rev-vdW-DF2 predicts that the reaction Mo(CH2CHCH2)Cp(CO)2* → MoCp(CO)2* + CH2CHCH2* on Mo(110) precovered with 1.7 (Cp) per nm² (1.75 nm² surface supercell) (remark: this method missed its lab check on clean surfaces' barriers; no saddle, as the path falls straight to the products) has a maximum energy along the proposed reaction path, relative to the gas-phase reactant of -5.01 eV.